Simulation summary

PET-OMat-S (machine-learned potential) predicts that Cr2In (space group I4/mmm) has an elastic stiffness c44 of 85.27 GPa, a Poisson's ratio (Hill) of 0.191, a v_L (polycrystal) of 4.606 km s⁻¹, a transverse elastic wave velocity in the polycrystal of 2.846 km s⁻¹ and a θ_D from elastic constants of 380.5 K.
SevenNet-0 (machine-learned potential) gives Sc2Ru3Pt (space group R-3m) an elastic stiffness c44 of 32.26 GPa, a Poisson's ratio (Hill) of 0.418, a v_L (polycrystal) of 4.862 km s⁻¹, a transverse elastic wave velocity in the polycrystal of 1.823 km s⁻¹ and a θ_D from elastic constants of 240.2 K.
SevenNet-l3i5+D3(BJ) (machine-learned potential) gives MgIn2SiO6 (space group R-3) an elastic stiffness c44 of 75.36 GPa, a maximum phonon frequency at Γ (simulation cell) of 724.4 cm⁻¹, a Poisson's ratio (Hill) of 0.241, a v_L (polycrystal) of 6.560 km s⁻¹, a transverse elastic wave velocity in the polycrystal of 3.834 km s⁻¹ and a θ_D from elastic constants of 580.2 K.
GGA-PBEsol predicts that RbAgSe (space group P63/mmc) has an elastic stiffness c44 of 13.70 GPa, a Poisson's ratio (Hill) of 0.270, a v_L (polycrystal) of 3.248 km s⁻¹, a transverse elastic wave velocity in the polycrystal of 1.824 km s⁻¹ and a θ_D from elastic constants of 197.3 K.
rVV10 gives RuNiMgGa (space group F-43m) an elastic stiffness c44 of 85.42 GPa, a Poisson's ratio (Hill) of 0.290, a v_L (polycrystal) of 5.542 km s⁻¹, a transverse elastic wave velocity in the polycrystal of 3.015 km s⁻¹ and a θ_D from elastic constants of 416.6 K.
MACE-MPA-0 (machine-learned potential) gives InAl4N5 (space group I-4m2) an elastic stiffness c44 of 129.0 GPa, a Poisson's ratio (Hill) of 0.283, a calculated Vickers hardness (empirical relation) of 14.40 GPa, a v_L (polycrystal) of 8.655 km s⁻¹, a transverse elastic wave velocity in the polycrystal of 4.761 km s⁻¹ and a θ_D from elastic constants of 698.8 K.
GGA-PBEsol predicts that RbIF2 (space group P63/mmc) has an elastic stiffness c44 of -2.06 GPa.
PET-OMAD-S (machine-learned potential) predicts that Li4CaN2 (space group I41/amd) has an elastic stiffness c44 of 28.83 GPa, a Poisson's ratio (Hill) of 0.228, a v_L (polycrystal) of 7.915 km s⁻¹, a transverse elastic wave velocity in the polycrystal of 4.699 km s⁻¹ and a θ_D from elastic constants of 665.7 K.
PET-OMat-S (machine-learned potential) predicts that GaAl3P2Sb2 (space group P-4m2) has an elastic stiffness c44 of 44.06 GPa, a Poisson's ratio (Hill) of 0.266, a calculated Vickers hardness (empirical relation) of 5.101 GPa, a v_L (polycrystal) of 5.302 km s⁻¹, a transverse elastic wave velocity in the polycrystal of 2.992 km s⁻¹ and a θ_D from elastic constants of 338.5 K.
GGA-PBEsol predicts that Be3Hg2ZnSe6 (space group P3m1) has an elastic stiffness c44 of 18.00 GPa, a Poisson's ratio (Hill) of 0.328, a v_L (polycrystal) of 3.887 km s⁻¹, a transverse elastic wave velocity in the polycrystal of 1.966 km s⁻¹ and a θ_D from elastic constants of 236.4 K.
GGA-PBEsol predicts that BeCdSn2As4 (space group I-42m) has an elastic stiffness c44 of 41.62 GPa, a Poisson's ratio (Hill) of 0.277, a v_L (polycrystal) of 4.328 km s⁻¹, a transverse elastic wave velocity in the polycrystal of 2.403 km s⁻¹ and a θ_D from elastic constants of 273.8 K.
PET-OMat-S (machine-learned potential) gives Co8Al3C (space group P422) an elastic stiffness c44 of 25.43 GPa, a Poisson's ratio (Hill) of 0.409, a v_L (polycrystal) of 5.181 km s⁻¹, a transverse elastic wave velocity in the polycrystal of 2.036 km s⁻¹ and a θ_D from elastic constants of 305.4 K.
MACE-MPA-0 (machine-learned potential) predicts that Ti5Cu3 (space group P4/mmm) has an elastic stiffness c44 of 79.45 GPa, a Poisson's ratio (Hill) of 0.347, a v_L (polycrystal) of 5.763 km s⁻¹, a transverse elastic wave velocity in the polycrystal of 2.789 km s⁻¹ and a θ_D from elastic constants of 376.8 K.
GGA-PBEsol predicts that Pd5Ag2Cu (space group I4/mmm) has an elastic stiffness c44 of 81.79 GPa, a Poisson's ratio (Hill) of 0.352, a v_L (polycrystal) of 4.688 km s⁻¹, a transverse elastic wave velocity in the polycrystal of 2.237 km s⁻¹ and a θ_D from elastic constants of 306.0 K.
PET-OMat-S (machine-learned potential) gives CsCd4P3 (space group P4/mmm) an elastic stiffness c44 of 7.12 GPa, a Poisson's ratio (Hill) of 0.272, a v_L (polycrystal) of 2.985 km s⁻¹, a transverse elastic wave velocity in the polycrystal of 1.672 km s⁻¹ and a θ_D from elastic constants of 184.5 K.
PET-OMAD-S (machine-learned potential) gives KCu3S2 (space group P-3m1) an elastic stiffness c44 of 13.04 GPa, a Poisson's ratio (Hill) of 0.258, a v_L (polycrystal) of 3.041 km s⁻¹, a transverse elastic wave velocity in the polycrystal of 1.738 km s⁻¹ and a θ_D from elastic constants of 203.1 K.
PET-OMat-S (machine-learned potential) predicts that TaNb5N6 (space group P-62m) has an elastic stiffness c44 of 181.3 GPa, a Poisson's ratio (Hill) of 0.271, a v_L (polycrystal) of 7.806 km s⁻¹, a transverse elastic wave velocity in the polycrystal of 4.373 km s⁻¹ and a θ_D from elastic constants of 653.5 K.
GGA-PBEsol predicts that Hg3Zn2Te5 (space group R3m) has an elastic stiffness c44 of 14.95 GPa, a Poisson's ratio (Hill) of 0.334, a v_L (polycrystal) of 3.049 km s⁻¹, a transverse elastic wave velocity in the polycrystal of 1.523 km s⁻¹ and a θ_D from elastic constants of 160.5 K.
PET-OMat-S (machine-learned potential) predicts that YHfZr2 (space group P4/mmm) has an elastic stiffness c44 of 36.55 GPa, a Poisson's ratio (Hill) of 0.311, a v_L (polycrystal) of 3.799 km s⁻¹, a transverse elastic wave velocity in the polycrystal of 1.988 km s⁻¹ and a θ_D from elastic constants of 227.3 K.
PET-OMat-S (machine-learned potential) predicts that Zn4TeS3 (space group P63mc) has an elastic stiffness c44 of 23.51 GPa, a maximum phonon frequency at Γ (simulation cell) of 297.7 cm⁻¹, a ΔE_mix vs. P63mc ZnS and P63mc ZnTe of 37.09 meV atom⁻¹, a Poisson's ratio (Hill) of 0.295, a v_L (polycrystal) of 4.612 km s⁻¹ and a transverse elastic wave velocity in the polycrystal of 2.488 km s⁻¹.
GGA-PBEsol gives CaLiYIn (space group F-43m) an elastic stiffness c44 of 38.94 GPa, a Poisson's ratio (Hill) of 0.229, a v_L (polycrystal) of 4.396 km s⁻¹, a transverse elastic wave velocity in the polycrystal of 2.607 km s⁻¹ and a θ_D from elastic constants of 289.8 K.
LDA gives Sn6STe5 (space group P-3m1) an elastic stiffness c44 of 53.57 GPa, a Poisson's ratio (Hill) of 0.230, a v_L (polycrystal) of 3.825 km s⁻¹, a transverse elastic wave velocity in the polycrystal of 2.264 km s⁻¹ and a θ_D from elastic constants of 242.7 K.
SevenNet-0 (machine-learned potential) gives LuSbSe (space group I4/mmm) an elastic stiffness c44 of 7.42 GPa, a Poisson's ratio (Hill) of 0.348, a v_L (polycrystal) of 3.186 km s⁻¹, a transverse elastic wave velocity in the polycrystal of 1.538 km s⁻¹ and a θ_D from elastic constants of 176.1 K.
SevenNet-l3i5+D3(BJ) (machine-learned potential) gives RbScZnCl6 (space group P312) an elastic stiffness c44 of 8.70 GPa, a maximum phonon frequency at Γ (simulation cell) of 310.1 cm⁻¹, a Poisson's ratio (Hill) of 0.335, a v_L (polycrystal) of 3.347 km s⁻¹, a transverse elastic wave velocity in the polycrystal of 1.666 km s⁻¹ and a θ_D from elastic constants of 182.2 K.
PET-MAD-S 1.6 (machine-learned potential) gives HfNb2C2 (space group R-3m) an elastic stiffness c44 of 34.50 GPa, a Poisson's ratio (Hill) of 0.361, a v_L (polycrystal) of 5.396 km s⁻¹, a transverse elastic wave velocity in the polycrystal of 2.519 km s⁻¹ and a θ_D from elastic constants of 355.9 K.
Stillinger-Weber (force field) gives Zn4S2SeTe (space group P-4m2) an elastic stiffness c44 of 40.72 GPa, a Poisson's ratio (Hill) of 0.328, a v_L (polycrystal) of 5.343 km s⁻¹, a transverse elastic wave velocity in the polycrystal of 2.704 km s⁻¹ and a θ_D from elastic constants of 317.5 K.
PET-OMat-S+D3(BJ) (machine-learned potential) predicts that CdGa4Sb4Te (space group R3m) has an elastic stiffness c44 of 20.40 GPa, a Poisson's ratio (Hill) of 0.282, a v_L (polycrystal) of 3.755 km s⁻¹, a transverse elastic wave velocity in the polycrystal of 2.070 km s⁻¹ and a θ_D from elastic constants of 221.3 K.
MACE-MPA-0 (machine-learned potential) gives AuZn2Al6 (space group P-62m) an elastic stiffness c44 of 16.96 GPa, a Poisson's ratio (Hill) of 0.403, a v_L (polycrystal) of 4.165 km s⁻¹, a transverse elastic wave velocity in the polycrystal of 1.677 km s⁻¹ and a θ_D from elastic constants of 220.8 K.
PET-OMat-S (machine-learned potential) gives Ca2NiPtN (space group P4/mmm) an elastic stiffness c44 of 31.11 GPa, a Poisson's ratio (Hill) of 0.277, a v_L (polycrystal) of 4.707 km s⁻¹, a transverse elastic wave velocity in the polycrystal of 2.613 km s⁻¹ and a θ_D from elastic constants of 332.5 K.
PET-OMat-S (machine-learned potential) predicts that Ta2Ga (space group P63/mmc) has an elastic stiffness c44 of 30.13 GPa, a Poisson's ratio (Hill) of 0.357, a v_L (polycrystal) of 4.148 km s⁻¹, a transverse elastic wave velocity in the polycrystal of 1.956 km s⁻¹ and a θ_D from elastic constants of 254.5 K.
PET-OMat-S (machine-learned potential) predicts that Sn3MgSe2Te2 (space group R3m) has an elastic stiffness c44 of 15.56 GPa, a Poisson's ratio (Hill) of 0.315, a v_L (polycrystal) of 2.980 km s⁻¹, a transverse elastic wave velocity in the polycrystal of 1.549 km s⁻¹ and a θ_D from elastic constants of 168.0 K.
PET-OMAD-S+D3(BJ) (machine-learned potential) gives H6S2IBr (space group R3m) an elastic stiffness c44 of 12.56 GPa, a maximum phonon frequency at Γ (simulation cell) of 2097 cm⁻¹, a ΔE_mix vs. R3m H3SBr and R3m H3SI of 1.613 meV atom⁻¹ and a Poisson's ratio (Hill) of 0.287.